Simulation summary

| Compound | Functional | Isotropic modulus of rigidity [GPa] | Tensile modulus (isotropic) [GPa] | Effective isotropic Poisson ratio | C11 [GPa] | C12 [GPa] | C13 [GPa] | experimental value |
|---|---|---|---|---|---|---|---|---|
| orthorhombic caesium lead bromide | r²SCANh | 7.05 | 18.8 | 0.333 | 29.2 | 11.9 | 17.5 | Young's modulus = 15.8 GPa |